Simulation summary

β-Si3N4(0001) with 6.0 NH2/nm² and 6.0 NH/nm², band of the bend of SiH bonded to two Cl and N (mixed with the symmetric Si-N stretch of NH bonded to two Si; skeletal bend at SiH bonded to two Cl and N; the lower in wavenumber of 2 such; one mode per cell) at the reacting site after the step N-H* + SiHCl3 → N-SiHCl2* + HCl, cell area 1.5 nm² by GGA-PBEsol (remark: not checked against measurements; the product may have lower forms; rough, from few k-points) => in-plane infrared intensity I_x + I_y per cell 180 km/mol
Rh–ring bond cleavage in adsorbed Rh(cyclo[CCHCHCHCH]) on Rh(111), giving Rh* and cyclo[CCHCHCHCH]* by harmonic transition-state theory on optB88-vdW//rev-vdW-DF2 (remark: the same calculation in rev-vdW-DF2 missed its lab check on barriers; an adsorbate's ring lies on the surface, and has nearly left its metal) => log10 of the forward rate constant in s⁻¹ at 200 °C 3.6, log10 of the forward rate constant in s⁻¹ at 300 °C 5.2, log10 of the forward rate constant in s⁻¹ at 400 °C 6.4
splitting of chemisorbed CH3NH2 into adsorbed CH2NH2 and a hydrogen adatom on Al-terminated NiAl(100) by r2SCAN+rVV10//rev-vdW-DF2 (remark: the same calculation in rev-vdW-DF2 missed its lab check) => reaction barrier measured from the adsorbed reactant 1.24 eV, E_TS relative to the gas-phase reactant -0.36 eV
polar orthorhombic (Pca21) ZrO2 with Sr on 6.25% of the cation sites and Ta on 12.5% of the cation sites, stress-free, one quasi-random Zr26Ta4Sr2O64 cell, single domain, axis 1 the long one and 3 along the polarization as counted from fluorite by GGA-PBEsol (remark: not checked against measurements) => piezoelectric strain coefficient d33 -0.9 pm/V, piezoelectric strain coefficient d31 -4.2 pm/V, piezoelectric strain coefficient d32 -3.8 pm/V, piezoelectric strain coefficient d15 -2.2 pm/V, piezoelectric strain coefficient d24 14.2 pm/V, d33,f of a substrate-clamped film along the c axis -3.38 pm/V
Ti3SiC2 (space group P63/mmc, No. 194), vacancy-mediated K diffusion, occupying the Si lattice site, associated with a missing Si atom by RPBE on r2SCAN geometries (remark: the same calculation in r2SCAN missed its lab check) => activation energy of diffusion at a fixed vacancy concentration 0.87 eV
W5Si3 (space group I4/mcm, No. 140), O at a vacancy of W near W on Si's site, replacing one 8h Si atom by GGA-PBEsol (remark: not checked against measurements; may not be converged with the cell's size) => formation energy relative to that of off-center O on Si's site, at the 8h Si site -0.49 eV
Ge-Ge + F complex at a regular bond near the nitrided GeO2/Ge(001) interface, 1.1 angstroms inside the germanium from interface 2 by HSE (remark: one site in one model; one charge is only metastable; this method missed its lab check) => Fermi energy relative to the Ge VBM at which charge states +1 and 0 are equally stable 0.78 eV
bare Mo(110), ordered monolayer of C6H6O (R-OH → RO* + ½ H2, R = phenyl), 4.77 molecules per nm², 2 per cell by optB88-vdW on rev-vdW-DF2 geometries (remark: not checked against measurements) => energy change per molecule on reaction of the gas with the uncoated surface (negative if energy is released) -2.17 eV
4H-SiC, P dopant on a Si site adjacent to an As dopant on a Si site, 4H polytype, charge 0, Cs symmetry, local vibrational mode: the highest of 2, mainly a stretch of C-P by r²SCAN (remark: the structure may be metastable in r2SCAN) => harmonic vibrational frequency 1065 1/cm, ω_harm (one ¹²C → ¹³C, 1.68 Å from defect P) 1033 1/cm
aqueous-phase rupture of the Si–O linkage by the HF2⁻ ion in a silylated oxide or low-permittivity film modeled as the cluster SiH(CH3)2-OSiH3, associative pathway, 3 additional explicit waters, etchant concentration 1 mol/L by ωB97M-V/C-PCM//B3LYP-D4 (remark: this method missed its lab check; the change with temperature is unreliable) => log10 of the Eyring rate constant per bond (s⁻¹) at 80 °C and 1 M etchant -0.9
rutile GeO2 (space group P42/mnm), Ag on Ge's site, charge 0, spin 1/2, about D2h symmetry, nucleus: O with 3 Ge at 1.86 to 1.89 Å, 4.38 Å from the atom with the most spin, mean of 2 alike by HSE => ¹⁷O hyperfine coupling (A_xx + A_yy + A_zz)/3 -13.4 MHz, A_dip(¹⁷O) (A∥ = A_iso + 2A_dip) -4.04 MHz, eQV_zz/h at the ¹⁷O nucleus 7.87 MHz, η_Q 0.10, atomic spin population (Voronoi partitioning) 0.022 electrons, atomic s spin population ρ_s (PAW sphere) 0.002 electrons
fluorite CaF2, Na dopant on a Ca site adjacent to a La dopant on a Ca site, charge 0, atom: Na with 8 F at 2.35 to 2.51 Å, part of the defect by HSE06 ΔSCF on r2SCAN geometries (remark: such values missed their lab check, which had only other elements) => Na 1s binding energy minus that of sodium substituting for calcium in charge state -1 0.55 eV
2H-AlN, H interstitial defect adjacent to a Be dopant on an Al site, most favourable atomic arrangement for each defect charge by DD-r2SCAN (remark: the pair may not be bound; not checked against measurements) => defect relaxation volume in charge state -2 at E_F = E_VBM 0.9 Å^3, trace of the relaxation volume tensor for q = -2, E_F at the CBM -13.1 Å^3, change in formation energy per unit tensile biaxial strain in the (001) plane for charge state -2 with the Fermi level at the valence band maximum -179 meV/%, rate of change of the formation energy with uniaxial-stress tensile strain along [100], q = -2, Fermi energy at the valence band edge, lowest value over orientations -66 meV/%, maximum strain derivative of the defect formation energy over orientations, uniaxial tension along [100], charge state -2, Fermi level at the VBM -62 meV/%
rutile SnO2 (space group P42/mnm, No. 136), Mn dopant on a Sn site, charge -1, spin 2, about C2h symmetry, nucleus: Sn with 6 O at 2.01 to 2.09 Å, 3.16 Å from the atom with the most spin, mean of 2 alike by HSE => atomic spin population (Voronoi partitioning) 0.004 electrons, atomic s spin population ρ_s (PAW sphere) 0.004 electrons, N_p↑ − N_p↓ in the atom's PAW sphere 0.002 electrons
HfSiO4 (space group I41/amd), Al on Si's site next to F on O's site, charge -1, spin 1/2, about Cs symmetry, nucleus: Hf with 7 O at 2.14 to 2.32 Å and 1 F at 2.23 Å, with the most spin by HSE (remark: hardly checked against measurements for such a metal; this charge is never the stable one; the orbital term is left out, and may be large; the isotropic part lacks core polarization) => A_iso(¹⁷⁷Hf) -145 MHz, dipolar ¹⁷⁷Hf hyperfine coupling constant T (A∥ = a_iso + 2T) -20.1 MHz
initially bare Al(111), then modified (added F: 14.5 per nm²), recoil ejection of F from the surface, kick along the outward normal to the F atom, which has 1 F-Al bond to the surface and is outermost, 0.83 nm² cell at 0 K, one trajectory after a recoil of 8.851 eV by r2SCAN molecular dynamics => m(F) within the atomic spheres at t = 5.89 fs 0.00 μB, m(F) within the atomic spheres at t = 12.73 fs 0.00 μB, m(F) within the atomic spheres at t = 19.51 fs 0.00 μB, m(F) within the atomic spheres at t = 29.21 fs 0.40 μB, m(F) within the atomic spheres at t = 40.44 fs 0.48 μB, m(F) within the atomic spheres at t = 52.71 fs 0.52 μB
GaAl7N8 (space group Cm, No. 8), Ce dopant on a Ga site, alloy with an ordered atomic arrangement by DD-RSH-CAM (remark: not checked against measurements) => PL band width W(300 K) for hole capture by the 0 state 0.65 eV
N on O's site near the interface of amorphous HfO2 on amorphous InGaZn4O7, 0.8 Å into the amorphous InGaZn4O7 from interface 2, at a site bonded to 1 Hf + 1 In + 2 Zn by TASK (remark: one site in one model; includes a wider rearrangement of the stack; not converged with the cell's size; the same calculation in HSE06 missed its lab check) => +4/-1 trap level above the valence band edge of amorphous InGaZn4O7 1.18 eV
glassy La2O3, reaction La-O + H2 → La-H + H-O of one molecule with one La-O bond, attack on the La of one LaO6 unit, at a 2.39 Å bond selected for a low-lying TS and product, leaving O shared by 3 La at 105° and 106° to that bond by transition-state theory on r2SCAN+rVV10 (remark: not checked against measurements; a learned potential made the glass; may be several orders of magnitude too high; the search is unsure in glasses with a metal; the attacked bond doesn't fully break; no tunnelling or back reaction) => log10(k/s⁻¹) at 25 °C, with the molecule already next to the bond 11.4, lg r at 25 °C (reaction frequency r per bond in s⁻¹, gas uptake equilibrated at 1 bar) 2.5
MoO2Cl2 on N(CH3)2-covered, Si-terminated Mo3Si(110) (N(CH3)2 coverage 3.7 nm⁻²), surface cell area 1.35 nm² by rev-vdW-DF2 (remark: the layer rearranges into a higher form than its reference, and a lower one may exist; the search may have missed a lower arrangement of the layer) => Bader net charge Q_ads -2.65 e, ΔΦ (after minus before adsorption) 0.61 eV, highest harmonic wavenumber of the adsorbate 631 1/cm
unmodified ZrO2(001) in the monoclinic phase, ordered monolayer of the carboxylic acid C11H5F17O2 (R-COOH → RCOO* + H*, R = 1H,1H,2H,2H-perfluorodecyl, H* on a surface anion), molecules packed at 3.73 per nm², 1 to a cell by rev-vdW-DF2 (remark: this kind of calculation missed its lab check; such changes were mostly too negative; the surface may rebuild to a lower form; includes a rearrangement of the surface) => work function shift relative to the uncoated surface, from the vacuum potential step in the absence of band bending 0.28 eV
β-Ga2O3 (space group C2/m, No. 12), Ge dopant on a Ga site adjacent to a Fe dopant on a Ga site, most favourable atomic arrangement for each defect charge by DD-r2SCAN (remark: the pair may not be bound; not checked against measurements) => E(1+/2+) - E_VBM 0.68 eV, dε(+2/+1)/dP, referenced to the VBM 15 meV/GPa, shift per unit pressure of the (+2/+1) trap depth measured from the conduction band edge, E_C − E_T 30 meV/GPa
a-InZnO (In:Zn = 1:5), O atom (bonded to 1 In and 3 Zn; 3.54 Å from the defect) at an O vacancy holding one H (charge +1; as H on metal; the missing O was bonded to 2 In and 2 Zn; nearest metals Zn at 2.0 Å, Zn at 2.0 Å, In at 2.2 Å, In at 2.9 Å and Zn at 3.2 Å) by HSE06 on r2SCAN geometries (remark: such values missed their lab check; a learned potential made the glass; the sign means little, as η is near 1) => ¹⁷O quadrupole coupling constant (C_Q) -2.35 MHz
H-covered Ge(001)-2×1, reaction H* + H* → H2(g) (recombinative desorption) at neighbouring atoms of two dimers in one row (Ge-H and Sn-H), 2.56 nm² cell by r2SCAN+rVV10 (remark: this method missed its lab check on barriers) => ΔE‡ 1.33 eV, activation energy of the reverse reaction starting from the adsorbed products 0.18 eV